Relaxed structures from a DFT study of interstitial Cu at the coherent twin boundary on (111) in BP (F-43m); a rotation twin

They can include metastable forms, forms that only their symmetry keeps from distorting, and reference structures, such as a clean host or a free molecule. Many lattices were held, and may come from another functional. Learned potentials proposed many of the starting structures, and made any amorphous part.

A periodic cell with the fault and a point defect at one site (168 B, 1 Cu and 168 P atoms, charge +1), relaxed in r2SCAN:
337
Lattice="9.6139 -5.5506 0 0 11.1011 0 0 0 36.678" pbc="T T T"
Cu 1.6 0.929 1.27
P 8.004 -2.771 1.942
P 6.434 -0.004 1.943
P 9.604 0.023 1.944
P 4.815 2.78 1.942
P 7.996 2.756 1.943
P 6.384 5.547 1.943
P 3.214 5.574 1.944
P 1.602 8.317 1.942
P 4.822 8.307 1.943
P 3.329 -0.072 1.997
P 1.602 2.922 1.998
P 9.489 5.477 1.997
B 9.582 -3.681 2.631
B 4.893 -0.974 2.638
B 8.024 -0.924 2.606
B 6.404 1.839 2.607
B 3.236 1.869 2.631
B 9.606 1.861 2.606
B 4.794 4.627 2.607
B 7.925 4.576 2.638
B 1.602 4.726 2.639
B 3.212 7.411 2.607
B 6.414 7.389 2.606
B 1.602 10.139 2.631
P 9.61 -3.698 4.583
P 4.823 -0.934 4.592
P 8.014 -0.924 4.571
P 6.408 1.847 4.571
P 3.208 1.852 4.583
P 9.612 1.853 4.571
P 1.602 4.644 4.593
P 4.804 4.626 4.571
P 7.995 4.616 4.592
P 3.207 7.403 4.571
P 6.41 7.398 4.571
P 1.602 10.172 4.583
B 3.209 -1.852 5.228
B 6.421 -1.856 5.235
B 1.602 0.925 5.223
B 4.811 0.923 5.228
B 8.012 0.925 5.225
B 0 3.706 5.228
B 3.204 3.706 5.228
B 6.398 3.694 5.235
B 9.609 3.698 5.228
B 1.602 6.489 5.235
B 4.807 6.476 5.225
B 8.007 6.473 5.228
P 3.206 -1.85 7.189
P 6.414 -1.853 7.192
P 1.602 0.925 7.186
P 4.808 0.924 7.189
P 8.012 0.925 7.187
P 0 3.703 7.189
P 3.204 3.703 7.189
P 6.404 3.698 7.192
P 9.612 3.7 7.189
P 1.602 6.482 7.192
P 4.807 6.476 7.187
P 8.01 6.475 7.189
B 4.809 -2.776 7.841
B 8.014 -2.776 7.843
B 0 0 7.839
B 3.205 0 7.839
B 6.411 -0.001 7.841
B 1.602 2.776 7.839
B 4.805 2.774 7.843
B 8.01 2.775 7.841
B 6.408 5.55 7.841
B 0 5.553 7.841
B 3.205 5.553 7.841
B 1.602 8.329 7.843
P 4.808 -2.775 9.825
P 8.013 -2.775 9.826
P 0 0 9.824
P 3.205 0 9.824
P 6.41 0 9.825
P 1.602 2.776 9.824
P 4.806 2.775 9.826
P 8.011 2.775 9.825
P 0 5.552 9.825
P 3.205 5.552 9.825
P 6.409 5.551 9.825
P 1.602 8.327 9.826
B 8.012 -4.626 10.481
B 6.41 -1.85 10.481
B 3.205 -1.85 10.481
B 1.602 0.926 10.48
B 4.807 0.925 10.481
B 8.012 0.926 10.481
B 0.001 3.701 10.481
B 3.204 3.701 10.481
B 6.409 3.701 10.481
B 1.602 6.477 10.481
B 4.807 6.476 10.481
B 0 9.252 10.481
P 8.012 -4.625 12.439
P 3.205 -1.849 12.439
P 6.41 -1.85 12.439
P 1.602 0.926 12.439
P 4.807 0.925 12.439
P 8.012 0.926 12.439
P 0 3.701 12.439
P 3.204 3.701 12.439
P 6.409 3.701 12.439
P 1.602 6.476 12.439
P 4.807 6.476 12.439
P 0 9.252 12.439
B 6.409 -3.7 13.09
B 1.602 -0.925 13.09
B 4.807 -0.925 13.09
B 8.012 -0.925 13.09
B 0 1.851 13.09
B 3.205 1.851 13.09
B 6.409 1.851 13.09
B 1.602 4.626 13.09
B 4.807 4.626 13.09
B 8.011 4.626 13.09
B 0 7.401 13.09
B 3.205 7.401 13.09
P 6.409 -3.7 15.051
P 1.602 -0.925 15.051
P 4.807 -0.925 15.051
P 8.012 -0.925 15.051
P 0 1.851 15.051
P 3.205 1.851 15.051
P 6.409 1.851 15.051
P 1.602 4.626 15.051
P 4.807 4.626 15.051
P 8.012 4.626 15.051
P 0 7.401 15.051
P 3.205 7.401 15.051
B 4.807 -2.775 15.702
B 8.012 -2.775 15.702
B 0 0 15.702
B 3.205 0 15.702
B 6.409 0 15.702
B 1.602 2.776 15.702
B 4.807 2.776 15.702
B 8.011 2.776 15.702
B 0 5.551 15.702
B 3.205 5.551 15.702
B 6.409 5.551 15.702
B 1.602 8.326 15.702
P 4.807 -2.775 17.663
P 8.012 -2.775 17.663
P 0 0 17.663
P 3.205 0 17.663
P 6.409 0 17.663
P 1.602 2.776 17.663
P 4.807 2.776 17.663
P 8.012 2.776 17.663
P 0 5.551 17.663
P 3.205 5.551 17.663
P 6.409 5.551 17.663
P 1.602 8.326 17.663
B 8.011 -4.625 18.314
B 3.204 -1.85 18.314
B 6.409 -1.85 18.314
B 1.602 0.925 18.315
B 4.807 0.925 18.314
B 8.011 0.925 18.314
B 0 3.701 18.314
B 3.204 3.701 18.314
B 6.409 3.701 18.314
B 1.602 6.476 18.314
B 4.807 6.476 18.314
B 0 9.251 18.314
P 8.012 -4.625 20.275
P 3.205 -1.85 20.275
P 6.409 -1.85 20.275
P 1.602 0.925 20.275
P 4.807 0.925 20.275
P 8.012 0.925 20.275
P 0 3.701 20.275
P 3.205 3.701 20.275
P 6.409 3.701 20.275
P 1.602 6.476 20.275
P 4.807 6.476 20.275
P 0 9.251 20.275
B 6.409 -3.7 20.927
B 1.602 -0.925 20.927
B 4.807 -0.925 20.927
B 8.011 -0.925 20.927
B 0 1.85 20.927
B 3.204 1.85 20.927
B 6.409 1.85 20.927
B 1.602 4.626 20.927
B 4.807 4.626 20.927
B 8.011 4.626 20.927
B 0 7.401 20.927
B 3.204 7.401 20.927
P 6.409 -3.7 22.887
P 1.602 -0.925 22.888
P 4.807 -0.925 22.887
P 8.012 -0.925 22.887
P 0 1.85 22.888
P 3.205 1.85 22.888
P 6.409 1.85 22.887
P 1.602 4.625 22.887
P 4.807 4.626 22.887
P 8.012 4.626 22.887
P 0 7.401 22.887
P 3.205 7.401 22.887
B 4.807 -2.775 23.54
B 8.011 -2.775 23.54
B 0 0 23.54
B 3.205 0 23.54
B 6.409 0 23.54
B 1.602 2.775 23.54
B 4.807 2.775 23.54
B 8.012 2.775 23.54
B 0 5.551 23.539
B 3.205 5.551 23.54
B 6.409 5.551 23.54
B 1.602 8.326 23.54
P 4.807 -2.776 25.498
P 8.011 -2.775 25.499
P 0 0 25.499
P 3.205 0 25.499
P 6.409 0 25.498
P 1.602 2.775 25.499
P 4.807 2.775 25.499
P 8.012 2.775 25.498
P 0 5.55 25.498
P 3.205 5.55 25.498
P 6.409 5.551 25.498
P 1.602 8.325 25.499
B 8.011 -4.626 26.152
B 3.205 -1.851 26.153
B 6.408 -1.85 26.152
B 1.602 0.925 26.153
B 4.807 0.925 26.152
B 8.011 0.925 26.153
B 0 3.7 26.152
B 3.205 3.7 26.152
B 6.41 3.701 26.152
B 1.602 6.474 26.152
B 4.807 6.475 26.153
B 0 9.25 26.153
P 8.011 -4.625 28.136
P 6.408 -1.85 28.135
P 1.602 0.925 28.137
P 4.808 0.925 28.136
P 8.011 0.925 28.137
P -0.001 3.7 28.136
P 3.205 3.7 28.136
P 6.411 3.701 28.135
P 1.602 6.473 28.135
P 4.807 6.475 28.137
P 0 9.25 28.136
P 3.205 9.249 28.136
B 4.807 -2.776 28.796
B 8.009 -2.774 28.792
B 3.206 -0.001 28.793
B 6.409 0 28.796
B 1.602 2.776 28.793
B 4.809 2.776 28.792
B 8.012 2.775 28.796
B 0 5.55 28.796
B 3.205 5.55 28.796
B 9.613 5.55 28.793
B 6.409 5.55 28.796
B 1.602 8.323 28.792
P 8.006 -2.773 30.747
P 3.207 -0.002 30.75
P 1.602 2.778 30.75
P 4.812 2.778 30.747
P 9.611 5.549 30.75
P 1.602 8.32 30.747
P 6.409 0 30.754
P 8.012 2.775 30.754
P -0.001 5.55 30.754
P 3.205 5.55 30.754
P 6.409 5.551 30.754
P 4.806 8.325 30.754
B 6.408 -3.7 31.408
B 9.607 -3.697 31.393
B 4.808 -0.926 31.409
B 8.011 -0.925 31.408
B 3.211 1.853 31.393
B 6.41 1.85 31.408
B 1.602 4.626 31.409
B 4.808 4.626 31.408
B 8.011 4.624 31.409
B 0 7.399 31.408
B 3.205 7.399 31.408
B 1.602 10.168 31.393
P 9.598 -3.692 33.346
P 3.22 1.859 33.346
P 1.602 10.157 33.346
P 6.407 -3.7 33.37
P 4.809 -0.927 33.371
P 8.009 -0.924 33.37
P 6.411 1.851 33.37
P 1.602 4.627 33.371
P 4.809 4.626 33.37
P 8.009 4.624 33.371
P 0 7.398 33.37
P 3.205 7.398 33.37
B 1.602 0.925 33.918
B 6.41 -1.851 34.03
B 9.613 -1.847 34.024
B 4.81 0.924 34.024
B 8.012 0.925 34.03
B 3.206 3.703 34.024
B 6.408 3.699 34.03
B 9.612 3.697 34.024
B 1.602 6.477 34.03
B 4.807 6.475 34.03
B 8.008 6.475 34.024
B 3.207 9.248 34.024
P 1.603 0.924 35.832
P 6.411 -1.852 35.994
P 9.605 -1.84 35.988
P 4.82 0.927 35.988
P 8.011 0.925 35.994
P 3.213 3.71 35.988
P 6.407 3.699 35.994
P 9.61 3.687 35.988
P 1.602 6.478 35.994
P 4.807 6.475 35.994
P 7.998 6.478 35.988
P 3.209 9.238 35.988
B 3.239 -0.02 36.624
B 1.602 2.816 36.625
B 9.579 5.53 36.624
B 4.813 -2.779 36.655
B 8.014 -2.777 36.655
B 6.415 -0.004 36.655
B 4.805 2.774 36.655
B 8.005 2.772 36.655
B 6.403 5.546 36.655
B 0 5.557 36.655
B 3.204 5.557 36.655
B 1.602 8.328 36.655

A periodic cell with the fault and a point defect at one site (168 B, 1 Cu and 168 P atoms, charge +1), relaxed in r2SCAN:
337
Lattice="9.6139 -5.5506 0 0 11.1011 0 0 0 36.678" pbc="T T T"
Cu 3.204 1.851 0.639
P 8.002 -2.774 1.945
P 6.414 -0.003 1.946
P 9.608 0.007 1.945
P 8.023 2.777 1.945
P 9.611 5.548 1.946
P 3.206 5.554 1.946
P 6.417 5.558 1.945
P 1.6 8.315 1.945
P 4.811 8.315 1.945
P 3.206 -0.074 1.997
P 1.54 2.811 1.997
P 4.872 2.811 1.997
B 6.41 -3.701 2.605
B 9.587 -3.71 2.616
B 4.83 -0.945 2.616
B 8.014 -0.926 2.605
B 6.438 1.84 2.616
B 8.012 4.624 2.605
B 1.598 4.654 2.616
B 4.814 4.653 2.616
B 0.001 7.4 2.605
B 3.206 7.401 2.605
B 1.581 10.156 2.616
B 3.206 1.849 2.692
P 6.41 -3.701 4.57
P 9.608 -3.703 4.578
P 4.813 -0.931 4.578
P 8.012 -0.926 4.569
P 3.205 1.85 4.613
P 6.417 1.847 4.578
P 1.601 4.632 4.578
P 4.809 4.632 4.578
P 8.012 4.625 4.57
P 0.001 7.4 4.57
P 3.205 7.4 4.57
P 1.598 10.17 4.578
B 6.414 -1.853 5.227
B 1.596 0.92 5.231
B 4.815 0.921 5.232
B 8.016 0.922 5.227
B -0.001 3.701 5.224
B 3.205 3.708 5.232
B 6.411 3.701 5.224
B 9.611 3.698 5.227
B 1.603 6.48 5.227
B 4.808 6.48 5.227
B 8.008 6.473 5.227
B 3.205 9.249 5.224
P 3.205 -1.851 7.186
P 6.411 -1.852 7.188
P 1.6 0.923 7.191
P 4.811 0.923 7.191
P 8.014 0.924 7.188
P 0 3.7 7.186
P 3.205 3.704 7.191
P 6.41 3.701 7.186
P 9.612 3.699 7.187
P 1.603 6.478 7.187
P 4.807 6.478 7.187
P 8.01 6.474 7.187
B 4.808 -2.774 7.839
B 8.013 -2.776 7.839
B 3.205 -0.001 7.839
B 6.412 -0.002 7.841
B 1.602 2.776 7.839
B 4.808 2.776 7.839
B 8.011 2.774 7.839
B 9.612 5.549 7.841
B 0.002 5.55 7.839
B 3.205 5.554 7.841
B 6.409 5.551 7.839
B 1.602 8.327 7.839
P 4.808 -2.775 9.824
P 8.012 -2.775 9.824
P 0 0 9.825
P 3.205 0 9.824
P 6.411 0 9.825
P 1.602 2.776 9.824
P 4.808 2.776 9.824
P 8.012 2.775 9.824
P 0.001 5.551 9.824
P 3.205 5.552 9.825
P 6.409 5.551 9.824
P 1.603 8.326 9.824
B 8.011 -4.625 10.48
B 6.41 -1.85 10.48
B 3.205 -1.85 10.48
B 1.602 0.925 10.48
B 4.807 0.925 10.48
B 8.012 0.925 10.48
B 0 3.701 10.48
B 3.205 3.701 10.48
B 6.409 3.701 10.48
B 1.602 6.476 10.48
B 4.807 6.476 10.48
B 0 9.251 10.48
P 8.011 -4.625 12.439
P 3.205 -1.85 12.439
P 6.409 -1.85 12.439
P 1.602 0.925 12.438
P 4.807 0.925 12.438
P 8.012 0.925 12.439
P 0 3.701 12.439
P 3.205 3.701 12.438
P 6.409 3.701 12.439
P 1.602 6.476 12.439
P 4.807 6.476 12.439
P 0 9.251 12.439
B 6.409 -3.7 13.09
B 1.602 -0.925 13.089
B 4.807 -0.925 13.089
B 8.011 -0.925 13.09
B 0 1.851 13.089
B 3.204 1.851 13.089
B 6.409 1.851 13.089
B 1.602 4.626 13.089
B 4.807 4.626 13.089
B 8.011 4.626 13.089
B 0 7.401 13.09
B 3.204 7.401 13.089
P 6.409 -3.7 15.051
P 1.602 -0.924 15.05
P 4.806 -0.924 15.05
P 8.011 -0.924 15.051
P -0.001 1.851 15.05
P 3.204 1.851 15.05
P 6.409 1.851 15.05
P 1.602 4.626 15.05
P 4.806 4.626 15.05
P 8.011 4.626 15.05
P -0.001 7.401 15.051
P 3.204 7.401 15.05
B 4.806 -2.775 15.702
B 8.011 -2.775 15.702
B -0.001 0.001 15.702
B 3.204 0.001 15.702
B 6.408 0.001 15.702
B 1.601 2.776 15.702
B 4.806 2.776 15.702
B 8.011 2.776 15.702
B -0.001 5.551 15.702
B 3.204 5.551 15.702
B 6.408 5.551 15.702
B 1.602 8.327 15.702
P 9.613 -5.55 17.663
P 4.806 -2.774 17.663
P 8.01 -2.774 17.663
P 3.203 0.001 17.663
P 6.408 0.001 17.663
P 9.613 0.001 17.663
P 1.601 2.776 17.663
P 4.806 2.776 17.663
P 8.01 2.776 17.663
P 3.203 5.551 17.663
P 6.408 5.551 17.663
P 1.601 8.327 17.663
B 8.01 -4.625 18.315
B 3.203 -1.849 18.315
B 6.408 -1.849 18.315
B 9.613 -1.849 18.315
B 1.601 0.926 18.315
B 4.806 0.926 18.315
B 8.01 0.926 18.315
B 3.203 3.701 18.315
B 6.408 3.701 18.315
B 9.612 3.701 18.315
B 1.601 6.476 18.315
B 4.806 6.476 18.315
P 8.01 -4.625 20.275
P 3.203 -1.849 20.275
P 6.408 -1.849 20.275
P 9.612 -1.849 20.275
P 1.601 0.926 20.275
P 4.806 0.926 20.275
P 8.01 0.926 20.275
P 3.203 3.701 20.275
P 6.408 3.701 20.275
P 9.612 3.701 20.275
P 1.601 6.477 20.275
P 4.806 6.477 20.275
B 6.408 -3.699 20.927
B 9.612 -3.699 20.927
B 1.601 -0.924 20.927
B 4.805 -0.924 20.927
B 8.01 -0.924 20.927
B 3.203 1.851 20.927
B 6.408 1.851 20.927
B 9.612 1.851 20.927
B 1.601 4.626 20.927
B 4.805 4.626 20.927
B 8.01 4.626 20.927
B 3.203 7.402 20.927
P 6.408 -3.699 22.888
P 9.613 -3.7 22.888
P 1.601 -0.924 22.888
P 4.806 -0.924 22.888
P 8.01 -0.924 22.888
P 3.203 1.851 22.888
P 6.408 1.851 22.888
P 9.612 1.851 22.888
P 1.601 4.626 22.888
P 4.806 4.626 22.888
P 8.01 4.626 22.888
P 3.203 7.402 22.888
B 9.613 -5.55 23.54
B 4.806 -2.775 23.54
B 8.01 -2.774 23.54
B 3.203 0.001 23.54
B 6.408 0.001 23.54
B 9.612 0.001 23.54
B 1.601 2.776 23.54
B 4.805 2.776 23.54
B 8.01 2.776 23.54
B 3.203 5.551 23.54
B 6.408 5.551 23.54
B 1.601 8.327 23.54
P 4.806 -2.775 25.499
P 8.011 -2.775 25.499
P -0.001 0.001 25.499
P 3.204 0.001 25.499
P 6.408 0.001 25.499
P 1.601 2.776 25.499
P 4.806 2.776 25.499
P 8.011 2.776 25.499
P -0.001 5.551 25.499
P 3.204 5.551 25.499
P 6.408 5.551 25.499
P 1.602 8.326 25.499
B 8.011 -4.625 26.153
B 3.204 -1.85 26.154
B 6.408 -1.85 26.153
B 1.601 0.926 26.153
B 4.806 0.926 26.154
B 8.011 0.926 26.153
B -0.001 3.701 26.154
B 3.204 3.701 26.154
B 6.408 3.701 26.154
B 1.601 6.476 26.153
B 4.806 6.476 26.153
B -0.001 9.251 26.153
P 8.011 -4.625 28.137
P 3.204 -1.851 28.137
P 6.408 -1.85 28.137
P 1.602 0.925 28.137
P 4.806 0.925 28.137
P 8.011 0.926 28.137
P -0.001 3.701 28.137
P 3.204 3.7 28.137
P 6.409 3.701 28.137
P 1.602 6.475 28.137
P 4.807 6.475 28.137
P 0 9.251 28.137
B 4.807 -2.776 28.795
B 8.01 -2.775 28.795
B 0 0 28.795
B 3.204 0 28.796
B 6.409 0 28.795
B 9.613 0.001 28.795
B 1.602 2.775 28.796
B 4.807 2.775 28.796
B 8.012 2.776 28.795
B 3.204 5.55 28.795
B 6.41 5.551 28.795
B 1.602 8.325 28.795
P 8.01 -2.774 30.752
P 0 0 30.752
P 3.205 -0.002 30.753
P 6.409 0 30.752
P 9.612 0.001 30.752
P 1.601 2.776 30.753
P 4.808 2.776 30.753
P 8.014 2.776 30.752
P 3.205 5.55 30.752
P 6.411 5.552 30.752
P 1.602 8.323 30.752
P 4.807 8.323 30.752
B 6.41 -3.701 31.409
B 9.611 -3.699 31.404
B 4.808 -0.929 31.404
B 8.01 -0.924 31.407
B 3.205 1.85 31.406
B 6.412 1.851 31.404
B 1.6 4.627 31.404
B 4.81 4.627 31.404
B 8.014 4.626 31.407
B 0 7.401 31.409
B 3.205 7.399 31.407
B 1.602 10.173 31.404
P 6.41 -3.701 33.371
P 9.607 -3.698 33.363
P 4.808 -0.934 33.363
P 8.008 -0.923 33.367
P 3.205 1.85 33.367
P 6.417 1.853 33.363
P 1.596 4.63 33.363
P 4.814 4.63 33.362
P 8.016 4.627 33.367
P 0.001 7.4 33.371
P 3.205 7.396 33.367
P 1.602 10.167 33.363
B 8.011 -4.626 34.029
B 6.411 -1.852 34.029
B 9.609 -1.847 34.02
B 1.597 0.921 33.999
B 4.814 0.921 33.999
B 8.014 0.924 34.029
B 3.205 3.707 33.999
B 6.416 3.703 34.021
B 1.602 6.476 34.029
B 4.808 6.476 34.029
B 0 9.249 34.029
B 3.205 9.244 34.021
P 1.541 0.889 35.944
P 4.87 0.889 35.944
P 3.205 3.771 35.944
P 8.006 -4.623 35.993
P 6.411 -1.858 35.994
P 9.579 -1.83 35.981
P 8.019 0.928 35.994
P 6.445 3.72 35.981
P 1.597 6.479 35.994
P 4.814 6.479 35.994
P 0 9.243 35.994
P 3.206 9.21 35.981
B 3.206 -0.083 36.625
B 1.531 2.816 36.625
B 4.88 2.816 36.625
B 8.005 -2.779 36.657
B 6.436 -0.016 36.66
B 8.02 2.772 36.657
B 9.589 5.535 36.66
B 0 5.557 36.657
B 3.206 5.58 36.66
B 6.412 5.557 36.657
B 1.598 8.32 36.657
B 4.814 8.32 36.657

A periodic cell with the fault and a point defect at one site (168 B, 1 Cu and 168 P atoms, charge +1), relaxed in r2SCAN:
337
Lattice="9.6139 -5.5506 0 0 11.1011 0 0 0 36.678" pbc="T T T"
P 4.805 -2.774 1.925
P 8.01 -2.774 1.925
P -0.001 0 1.926
P 3.205 0.001 1.925
P 6.409 0 1.927
P 1.602 2.776 1.925
P 4.808 2.777 1.925
P 8.011 2.775 1.925
P -0.001 5.549 1.925
P 3.204 5.551 1.927
P 6.408 5.551 1.925
P 1.602 8.325 1.925
B 6.406 -3.699 2.577
B 1.603 -0.925 2.578
B 4.806 -0.924 2.58
B 8.011 -0.925 2.58
B -0.001 1.851 2.578
B 3.206 1.852 2.577
B 6.409 1.851 2.58
B 1.602 4.626 2.58
B 4.806 4.626 2.58
B 8.01 4.625 2.578
B -0.001 7.398 2.577
B 3.204 7.401 2.58
P 6.404 -3.697 4.535
P 1.604 -0.926 4.537
P 4.806 -0.924 4.541
P 8.01 -0.925 4.541
P -0.001 1.853 4.537
P 3.209 1.854 4.535
P 6.409 1.85 4.541
P 1.602 4.626 4.541
P 4.806 4.627 4.541
P 8.009 4.625 4.537
P -0.001 7.395 4.535
P 3.203 7.401 4.541
B 8.005 -4.621 5.18
B 3.205 -1.85 5.195
B 6.407 -1.849 5.196
B 1.608 0.929 5.18
B 4.807 0.926 5.196
B 8.011 0.924 5.196
B -0.001 3.702 5.195
B 3.205 3.702 5.196
B 6.408 3.701 5.195
B 1.602 6.475 5.196
B 4.805 6.477 5.196
B -0.001 9.244 5.18
P 7.996 -4.616 7.133
P 1.616 0.935 7.133
P 9.613 3.684 7.134
P 3.206 -1.85 7.155
P 6.406 -1.848 7.157
P 9.613 -1.847 7.155
P 4.808 0.927 7.157
P 8.01 0.924 7.157
P 3.205 3.703 7.157
P 6.406 3.7 7.155
P 1.601 6.474 7.157
P 4.804 6.477 7.157
B 9.613 -5.55 7.706
B 4.806 -2.774 7.817
B 8.01 -2.771 7.811
B 3.207 -0.001 7.811
B 6.408 0.001 7.817
B 9.613 0.001 7.817
B 1.601 2.78 7.811
B 4.806 2.776 7.817
B 8.007 2.774 7.811
B 6.405 5.55 7.811
B 3.204 5.551 7.817
B 1.605 8.325 7.811
P -0.001 0.001 9.645
P 4.803 -2.773 9.804
P 8.005 -2.761 9.798
P 3.217 0 9.798
P 6.408 0.001 9.805
P 1.607 2.789 9.798
P 4.809 2.778 9.804
P 8.002 2.765 9.798
P -0.001 5.549 9.804
P 3.204 5.552 9.805
P 6.394 5.55 9.798
P 1.61 8.316 9.798
B 7.974 -4.603 10.442
B 1.638 0.947 10.442
B -0.001 9.21 10.442
B 9.613 -1.852 10.469
B 3.201 -1.848 10.469
B 6.401 -1.846 10.471
B 4.812 0.93 10.471
B 8.011 0.918 10.471
B 3.211 3.705 10.471
B 6.411 3.703 10.469
B 1.601 6.469 10.471
B 4.799 6.481 10.471
Cu -0.001 0.001 11.769
P 3.212 -1.854 12.432
P 6.393 -1.83 12.434
P 4.831 0.93 12.434
P 8.002 0.902 12.434
P -0.001 3.711 12.432
P 3.22 3.721 12.434
P 6.401 3.697 12.432
P 1.611 6.453 12.434
P 4.781 6.48 12.434
P 7.883 -4.551 12.486
P 1.729 0.999 12.486
P 0 9.105 12.486
B 6.321 -3.649 13.129
B 1.634 -0.943 13.119
B 4.801 -0.912 13.096
B 8.003 -0.935 13.096
B 6.421 1.85 13.096
B -0.001 1.889 13.119
B 3.291 1.901 13.129
B 1.609 4.616 13.096
B 4.812 4.638 13.096
B 7.978 4.608 13.119
B -0.001 7.301 13.129
B 3.191 7.4 13.096
P 6.393 -3.691 15.082
P 1.606 -0.927 15.072
P 4.806 -0.922 15.061
P 8.009 -0.927 15.061
P 6.412 1.85 15.061
P 0 1.855 15.072
P 3.221 1.86 15.082
P 1.604 4.624 15.061
P 4.807 4.629 15.061
P 8.008 4.624 15.072
P 0 7.383 15.082
P 3.201 7.401 15.061
B 4.795 -2.768 15.725
B 8.007 -2.773 15.718
B 0 0 15.712
B 3.209 0.003 15.718
B 6.409 0 15.714
B 1.607 2.778 15.718
B 4.818 2.782 15.725
B 8.012 2.771 15.718
B 0 5.538 15.725
B 3.204 5.551 15.715
B 6.405 5.554 15.718
B 1.602 8.321 15.718
P 4.802 -2.772 17.684
P 8.01 -2.775 17.681
P 0 0 17.677
P 3.206 0.001 17.681
P 6.41 0 17.678
P 1.604 2.776 17.681
P 4.812 2.778 17.684
P 8.012 2.774 17.681
P 0 5.545 17.684
P 3.205 5.551 17.678
P 6.408 5.552 17.681
P 1.602 8.324 17.681
B 8.012 -4.625 18.329
B 3.202 -1.849 18.333
B 6.408 -1.849 18.331
B 1.603 0.925 18.329
B 4.809 0.926 18.331
B 8.012 0.923 18.331
B 0 3.697 18.333
B 3.207 3.701 18.331
B 6.412 3.702 18.333
B 1.603 6.474 18.331
B 4.806 6.477 18.331
B 0 9.25 18.329
P 8.013 -4.626 20.292
P 6.41 -1.85 20.292
P 3.204 -1.85 20.294
P 1.603 0.925 20.292
P 4.808 0.925 20.292
P 8.012 0.924 20.292
P 0.001 3.698 20.294
P 3.206 3.7 20.292
P 6.411 3.701 20.294
P 1.603 6.475 20.293
P 4.807 6.476 20.292
P 0.001 9.251 20.292
B 6.41 -3.701 20.943
B 1.602 -0.925 20.944
B 4.807 -0.925 20.943
B 8.012 -0.926 20.943
B 0.001 1.849 20.944
B 3.206 1.85 20.943
B 6.411 1.85 20.943
B 1.603 4.624 20.943
B 4.808 4.625 20.943
B 8.013 4.625 20.944
B 0.001 7.4 20.943
B 3.205 7.4 20.943
P 6.41 -3.701 22.904
P 1.603 -0.926 22.905
P 4.808 -0.926 22.905
P 8.013 -0.926 22.905
P 0.001 1.849 22.905
P 3.206 1.85 22.904
P 6.411 1.849 22.905
P 1.604 4.625 22.905
P 4.808 4.625 22.905
P 8.013 4.625 22.905
P 0.001 7.4 22.904
P 3.206 7.4 22.905
B 4.808 -2.776 23.555
B 8.013 -2.776 23.555
B 0.001 -0.001 23.556
B 3.206 -0.001 23.555
B 6.41 -0.001 23.555
B 1.604 2.774 23.555
B 4.808 2.775 23.555
B 8.013 2.774 23.555
B 0.001 5.55 23.555
B 3.206 5.55 23.556
B 6.411 5.55 23.555
B 1.603 8.325 23.555
P 4.808 -2.776 25.515
P 8.013 -2.776 25.515
P 0.001 -0.001 25.516
P 3.206 -0.001 25.515
P 6.411 -0.001 25.515
P 1.604 2.774 25.515
P 4.808 2.775 25.515
P 8.013 2.774 25.515
P 0.001 5.55 25.515
P 3.206 5.55 25.515
P 6.411 5.55 25.515
P 1.604 8.325 25.515
B 8.013 -4.626 26.168
B 3.206 -1.851 26.168
B 6.41 -1.851 26.168
B 1.604 0.924 26.168
B 4.808 0.924 26.168
B 8.013 0.924 26.168
B 0.001 3.699 26.168
B 3.206 3.7 26.168
B 6.411 3.7 26.168
B 1.604 6.475 26.168
B 4.808 6.475 26.168
B 0.001 9.25 26.168
P 8.013 -4.626 28.152
P 3.206 -1.851 28.152
P 6.41 -1.851 28.152
P 1.604 0.924 28.152
P 4.808 0.924 28.152
P 8.013 0.924 28.152
P 0.001 3.699 28.152
P 3.206 3.699 28.152
P 6.41 3.699 28.152
P 1.603 6.475 28.152
P 4.808 6.475 28.152
P 0.001 9.25 28.152
B 4.808 -2.776 28.809
B 8.013 -2.776 28.809
B 0.001 -0.001 28.808
B 3.206 -0.001 28.809
B 6.41 -0.001 28.808
B 1.604 2.774 28.809
B 4.808 2.774 28.809
B 8.013 2.774 28.809
B 0.001 5.55 28.809
B 3.206 5.55 28.808
B 6.41 5.55 28.809
B 1.603 8.325 28.809
P 4.808 -2.776 30.766
P 8.012 -2.776 30.766
P 0.001 -0.001 30.766
P 3.205 -0.001 30.766
P 6.41 -0.001 30.766
P 1.603 2.774 30.766
P 4.808 2.774 30.766
P 8.012 2.775 30.766
P 0.001 5.55 30.766
P 3.205 5.55 30.766
P 6.41 5.55 30.766
P 1.603 8.325 30.766
B 6.41 -3.701 31.418
B 1.603 -0.926 31.418
B 4.808 -0.926 31.418
B 8.012 -0.926 31.418
B 0.001 1.849 31.418
B 3.205 1.849 31.418
B 6.41 1.849 31.418
B 1.603 4.625 31.418
B 4.808 4.625 31.418
B 8.012 4.625 31.418
B 0.001 7.4 31.418
B 3.205 7.4 31.418
P 6.409 -3.701 33.378
P 1.603 -0.926 33.378
P 4.807 -0.926 33.378
P 8.012 -0.926 33.378
P 0 1.849 33.378
P 3.205 1.85 33.378
P 6.41 1.85 33.378
P 1.603 4.625 33.378
P 4.807 4.625 33.378
P 8.012 4.625 33.378
P 0 7.4 33.379
P 3.205 7.4 33.378
B 8.012 -4.626 34.031
B 3.205 -1.85 34.03
B 6.41 -1.851 34.031
B 1.603 0.925 34.031
B 4.808 0.925 34.031
B 8.012 0.925 34.031
B 0 3.7 34.03
B 3.205 3.7 34.031
B 6.41 3.7 34.03
B 1.603 6.475 34.031
B 4.807 6.475 34.031
B 0 9.251 34.031
P 8.011 -4.626 35.991
P 3.204 -1.85 35.99
P 6.409 -1.85 35.991
P 1.602 0.925 35.991
P 4.807 0.925 35.991
P 8.011 0.925 35.991
P 0 3.7 35.99
P 3.205 3.701 35.991
P 6.409 3.7 35.99
P 1.602 6.475 35.991
P 4.806 6.476 35.991
P 0 9.251 35.991
B 4.806 -2.775 36.643
B 8.011 -2.775 36.644
B 0 0 36.644
B 3.205 0 36.644
B 6.409 0 36.644
B 1.602 2.776 36.643
B 4.807 2.776 36.643
B 8.011 2.775 36.643
B 0 5.55 36.643
B 3.204 5.551 36.644
B 6.409 5.551 36.644
B 1.602 8.326 36.644
